Computed values

According to r2SCANh, FeSrO4 (space group No. 14) has a formation energy of -1.8 eV per atom.

At the HSE06, as a correction to r2SCAN+rVV10 level, the (130) surface of CsMgGaTe3 (space group Cmcm) shows an ionisation energy by HSE06 of 4.49 eV and an electron affinity by HSE06 at the most stable face of 3.28 eV.

At the r²SCAN level, In2Ni3Se (space group No. 166) shows a density of 7.16 g/cm³, an energy above competing phases of 175 meV/atom, a cohesive energy of 3.67 eV/atom and a states at Fermi level of 0.84 per eV per atom.

According to RPBE, a (100) slab of RhSrGe3 (space group No. 107) has an adsorption energy of H by RPBE of -0.10 eV.

At the r²SCAN level, Ho4CaN4 (space group No. 10) (remark: 4f moments left out; the magnetic order is undecided) shows a largest atomic moment of 0.04 μB, a magnetisation of 0.04 T and a size of the spin polarisation at Fermi level of 47 %.

According to HSE06, Ta3AuBi12O28 (space group No. 1) has a calculated band gap of 2.0 eV.

According to HSE06, BiSiAsO5 (space group P21) has a calculated band gap of 5.0 eV.

According to r2SCAN, against HSE06's band edges, a Mg atom occupying a Sc lattice site in Sc6TeO12 (space group No. 148) has a defect's acceptor level, above the valence-band top of 1.18 eV and a defect's deepest level, from the nearer band edge of 1.18 eV.

According to r²SCAN, a neutral Ca vacancy in Ba4CaGa2Sb (space group I4/mcm) (Ca-rich) has a formation energy of 0.5 eV.

At the r²SCAN level, H at an interstitial site in Ga7Pt4Na3 (space group No. 71) shows a binding energy of one added H atom of -0.04 eV, a volume that one added H atom takes up of 12.1 Å³ and a change of the cell's net moment with one H atom added of 0.00 μB.

At the r²SCAN level, a (023) slab of Sc2LaS4 (space group No. 63) shows a surface energy of 0.7 J/m².

At the r²SCAN level, Mo3VCuS8 (space group No. 58) shows a formation energy of -0.9 eV per atom.

At the r2SCAN+rVV10 level, ilmenite-type MgGeO3 (space group No. 148) shows a shear modulus of 110 GPa and a Young's modulus of 277 GPa.

According to r²SCAN, Fe3Mn4Mg4H22 (space group No. 215) has a density of 3.38 g/cm³ and a cohesive energy of 2.70 eV/atom.

At the r²SCAN level, NbLaO3 (space group No. 62) (spin polarization neglected) shows a formation energy of -3.0 eV per atom.

At the r2SCAN+rVV10 level, Pb3BaS4 (space group No. 221) shows a formation energy of -1.1 eV per atom.

At the HSE06 level, Os4ThSb12 (space group No. 204) shows a calculated band gap of 0.8 eV.

According to r²SCAN, a (0001) slab of CuPd3 (space group No. 164) has a work function of 5.2 eV.

At the r²SCAN level, Tc9Al8Ge10 (space group Cm) shows a density of 7.91 g/cm³, an energy above competing phases of 33 meV/atom, a cohesive energy of 4.98 eV/atom and a states at Fermi level of 0.22 per eV per atom.

According to HSE06, Ca4TeO7 (space group No. 4) has a calculated band gap of 5.0 eV.

According to r2SCAN+rVV10, a (010) slab of Cs3SbSe4 (space group No. 62) has a semilocal ionisation energy of 4.19 eV and a semilocal electron affinity of 2.15 eV.

At the HSE06 level, CsCdAl2P3 (space group Ama2) shows a calculated least direct gap of 1.46 eV and a calculated band gap with spin-orbit coupling of 1.36 eV.

At the HSEsol level, In17AuSb6S36 (space group No. 6) shows a volume of 23 Å³ per atom.

At the HSE06 level, CaFeO3 (space group P21/c) shows a formation energy of -2.1 eV per atom.

According to a learned potential, on slabs that it relaxed and DFT didn't, Zr6CuBi6S19Cl5 (space group No. 11) (face: (2 3 0)) has a mean surface energy of the equilibrium shape, from slabs that a learned potential relaxed and DFT didn't of 0.29 J/m², a share of the equilibrium shape on its main form of face, from slabs that a learned potential relaxed and DFT didn't of 31 %, a flatness of the equilibrium shape, from slabs that a learned potential relaxed and DFT didn't of 1.14, an elongation of the equilibrium shape, from slabs that a learned potential relaxed and DFT didn't of 2.64 and a sphericity of the equilibrium shape, from slabs that a learned potential relaxed and DFT didn't of 0.80.

According to RPBE, the (111) surface of L12 MnPt3 (space group Pm-3m) has an adsorption energy of O by RPBE of 0.97 eV, an adsorption energy of CO by RPBE of -1.42 eV and an adsorption energy of O less that of CO by RPBE of 2.39 eV.

According to r2SCAN+D4, AuPt2Bi2Te4 (space group No. 12) has a density of 10.65 g/cm³, an energy above competing phases of 44 meV/atom and a states at Fermi level of 0.41 per eV per atom.

According to r²SCAN, a (11-20) slab of niggliite (SnPt) has a work function of 4.6 eV.

At the r²SCAN level, GaLaN2 (space group No. 129) shows a density of 7.09 g/cm³, a cohesive energy of 5.04 eV/atom and a states at Fermi level of 0.073 per eV per atom.

According to r2SCANh, CsNaSr6Nb16O32 (space group Pm) has a calculated band gap of 0.0 eV.

According to r²SCAN, Al4Ba5Ge2O7 (space group No. 163) has a shear modulus of 30 GPa and a Young's modulus of 76 GPa.

According to r²SCAN, Pd6B (space group Fddd) has an adsorption energy of H by r2SCAN of -0.56 eV.